DFT results

## KHg2NbMo2Te2Se4 (Amm2, #38)
hybrid DFT (HSE06) results
calculated band gap: 1.00 eV

## Hf4C3 (C2/m)
DFT (r2SCAN) results
formation energy per atom: -0.99 eV/atom

## Se2S (C2)
r2SCAN+rVV10 results
formation energy per atom: 0.04 eV/atom

## Ac3ThBi4 (R-3m)
DFT (r2SCAN) results
crystal density: 9.29 g/cm^3
decomposition energy ΔE_d (compound minus competing phases): 2 meV per atom
E_coh: 4.36 eV/atom
density of states at the Fermi energy: 0.33 per eV per atom

## Ni5Al6O14 (Cmmm)
DFT (r2SCAN) results
magnetic moment per atom: 0.00 μ_B/atom

## CuAsTeSe (Pnma, #62), temperature: 600, bands: hse06, carriers: electrons, doping: 19
strained cells' levels (r2SCAN, without spin-orbit coupling) results
deformation potential Ξ of the conduction band: 3.8 eV

## Ag3PSe4 (I-42m, #121), temperature: 600, bands: hse06, doping: 21
Boltzmann transport at a constant relaxation time (r2SCAN's bands fitted to HSE06's, with spin-orbit coupling) results
(S²σ)_max for electron doping (CRTA, τ = 10 fs, T = 600 K): 4.1 μW/(cm K²)
maximum n-type power factor along the best axis at 600 K (τ = 10 fs): 4.2 μW/(cm K²)
ratio of the maximum n-type power factor along the best axis to the worst-axis power factor at the same carrier concentration and 600 K: 1.1
S (p-type, 10²¹ cm⁻³, 600 K, constant τ): 171 μV K⁻¹
hole conductivity effective mass at p = 10²¹ cm⁻³ and 600 K: 1.18 mₑ
Fermi surface complexity factor at a hole concentration of 10²¹ cm⁻³ and 600 K: 5.6

## ScHfN2 (P4/mmm), no spin
DFT (r2SCAN) results
crystal density: 9.11 g/cm^3
E_coh: 7.07 eV/atom
density of states at the Fermi energy: 0.198 per eV per atom

## Lu2O2Se (P-3m1)
r2SCAN+rVV10 results
crystal density: 9.55 g/cm^3
decomposition energy ΔE_d (compound minus competing phases): -84 meV per atom
E_coh: 6.92 eV/atom

## MgNiO3 (R-3, #148)
r2SCAN+U+rVV10 results
atomic volume: 9.2 Å³ per atom

## PbSnO2 (P4mm, #99)
DFT (r2SCAN) results
modulus of rigidity: 21 GPa
Young modulus: 51 GPa

## CsBSe2 (R-3c, #167), temperature: 300
Boltzmann equation in r2SCAN results
mean relative phonon linewidth at 300 K (r2SCAN): 37.0 %

## TaFeCoBe (F-43m, #216)
hybrid DFT (HSE06) results
calculated E_g (direct): 1.19 eV

## 4H-gallium nitride
DFT (r2SCAN) results
crystal density: 6.09 g/cm^3
decomposition energy ΔE_d (compound minus competing phases): -621 meV per atom
E_coh: 4.44 eV/atom
observed: GaN (wurtzite, P63mc): density 6.15 g/cm³, cohesive energy 4.48 eV per atom

## Ag2CdGeS4 (Pmn21), temperature: 900, bands: hse06, carriers: holes, doping: 19
strained cells' stresses (r2SCAN) results
input longitudinal modulus for the AMSET calculation: 80 GPa

## HgGaAlSiAs4 (I-4, #82)
r2SCAN+rVV10 results
formation energy per atom: -0.28 eV/atom

## Mg4B6O13 (I-43m)
DFT-PBEsol results
PBEsol orientation-averaged coefficient of linear thermal expansion α at 300 K in the full quasiharmonic approximation: 3.2 ×10⁻⁶ K⁻¹
fraction of the positive contribution to thermal expansion canceled by modes with negative Grüneisen parameters at 300 K (PBEsol): 14 %

## ordered TlGa0.5Al0.5Te2 (I-42m, #121)
DFT (r2SCAN) results
formation energy per atom: -0.51 eV/atom

## Ni2GaO4 (Pmma, #51), (1 1 0) surface plane
DFT (r2SCAN) results
remark: may be polar
surface formation energy: 1.42 J/m2

## Cu2Ag6Zn3Si2 (P-43m, #215)
DFT (r2SCAN) results
formation energy per atom: 0.07 eV/atom

## NiPd3O6 (Pmc2_1, #26)
r2SCAN+U results
max. atomic moment: 1.41 Bohr magnetons
μ_0M: 0.21 T
unsigned degree of spin polarisation at E_F: 90 %
E(lowest non-FM order) − E(FM): 4 meV per magnetic atom

## SrIr2As2 (I4/mmm, #139), (1 1 6) surface plane
DFT (r2SCAN) results
surface formation energy: 0.76 J/m2

## SrTiSiO5 (C2/c, #15)
PBE0 results
calculated band gap: 5.33 eV

## V2ReH (I-4m2, #119), (0 0 1) surface plane
DFT (r2SCAN) results
work function Φ: 4.52 eV

## La2NiN2 (I4/mmm, #139), (1 1 0) surface plane, spin polarisation off
DFT (r2SCAN) results
work function Φ: 2.48 eV

## ZnBeS2 (Pmm2, #25), (0 1 0) surface plane
DFT (r2SCAN) results
surface formation energy: 0.61 J/m2

## CsCl-type ruthenium monosilicide
DFT (r2SCAN) results
crystal density: 8.67 g/cm^3
decomposition energy ΔE_d (compound minus competing phases): 10 meV per atom
E_coh: 6.13 eV/atom
density of states at the Fermi energy: 0.12 per eV per atom
observed: density 8.5 g/cm³ (β, B2)

## ordered Rb0.5Na0.5NbSe2 (P-3m1, #164)
TASK results
calculated offset of the lowest direct gap above the band gap from the TASK meta-GGA: 0.23 eV

## ZnGa2GeN4 (Pmn2_1, #31), (0 1 0) surface plane
DFT (r2SCAN) results
surface formation energy: 1.82 J/m2

## Ca3Al2Ge3O12 (Ia-3d)
r2SCAN, without spin-orbit coupling, over all directions results
effective mass of electrons: 0.39 mₑ

## CaZr2CoNiBi2Sb (P3m1), temperature: 300
Boltzmann equation in PET-MAD, on a structure that the potential relaxed and DFT didn't results
mean phonon thermal conductivity κ_ph at 300 K from the Peierls-Boltzmann equation with a learned interatomic potential: 4.74 W m-1 K-1
κ_ph at 300 K along the most thermally conductive direction, from the BTE using a machine learning potential (MLP): 5.80 W m-1 K-1
lowest principal lattice thermal conductivity (LTC) at 300 K from a phonon BTE calculation with a machine learning potential (MLP): 2.62 W m-1 K-1
max-to-min anisotropy ratio of the phonon thermal conductivity at 300 K from BTE calculations with a machine-learned force field: 2.22
κ_L,avg (300 K, isotopically pure, BTE, MLIP): 4.79 W m-1 K-1
average phonon broadening relative to mode frequency at 300 K from the BTE with a machine-learning force field: 0.70 %

## eta-Hf3N2
DFT (r2SCAN) results
magnetic moment per atom: 0.00 μ_B/atom